{"formula": "In on As's site near the interface of HfO2 on In-terminated InAs(001)", "case": "8.2 Å into the InAs from interface 1, the upper cation-terminated (001) face of InAs against HfO2, at a site bonded to 4 In", "xc": "r²SCAN", "remark": "one site in one model; one charge is only metastable; includes a wider rearrangement of the stack; its depth differs with its charge; the same calculation in HSE06 missed its lab check", "(+4/+3) charge transition level above the VBM of InAs [eV]": -0.30}
{"formula": "H interstitial in the interfacial region of Al₂O₃ on In-terminated (001) InAs", "case": "0.1 Å into the amorphous Al2O3 from interface 2, the lower cation-terminated (001) face of InAs against Al2O3, bonded to 1 O at charge +1, bonded to 1 O at charge -1", "xc": "TASK", "remark": "one site in one model; one charge is only metastable; includes a wider rearrangement of the stack; the H stays a proton, with its electrons on the stack's own atoms; a charge may be bound only by the small cell; an unsure charge correction; the same calculation in HSE06 missed its lab check", "(+1/0) charge transition level above the VBM of InAs [eV]": 0.82, "(0/-1) charge transition level above the VBM of InAs [eV]": 0.74}